According to PET-OMat-S+D3(BJ) (machine-learned potential), sodium lanthanum titanate (P4/mmm) ((110) plane strained biaxially by +1%) has an E<sub>strain</sub> of 2.480 meV/atom and an avg. in-plane stress (+ = tension) of 3.350 GPa.